## ZnGa2SnAs4 (zinc gallium tin arsenide) (#82), (102) surface plane
DFT (r2SCAN) results
surface energy γ: 0.70 J/m^2

## Zr5Ge3 (zirconium germanide) (#193)
DFT (r2SCAN) results
elastic shear modulus: 80 GPa
elastic modulus (E): 200 GPa

## GeSiB2As4O13 (#1)
HSE06, on the structure from r²SCAN0 results
high-frequency dielectric constant (HSE06): 2.65

## Ra2U3O11 (radium uranium oxide) (#8)
r²SCAN+U results
magnetic moment: 0.00 μB/atom

## Sc3TiRu4 (Im-3m)
r²SCAN, with independent particles results
extinction coefficient κ of the film at a wavelength of 365 nm: 2.67
film n at 365 nm: 3.34

## anti-bixbyite zinc nitride
DFT (r2SCAN) results
magnetic moment: 0.00 μB/atom

## PtIrO2 (platinum iridium oxide) (#166)
DFT (r2SCAN) results
bulk resistivity at room temperature: 10.5 micro-ohm cm

## MgAl2Ti3O10 (magnesium aluminum titanium oxide) (#8)
DFT (r2SCAN) results
ε_∞: 4.27
lowest zone-center optical phonon frequency: 130 cm-1
max. Gamma-point phonon frequency (incl. LO/TO splitting): 931 cm-1
lowest polar phonon frequency: 182 cm-1
static birefringence Δn(0): 0.88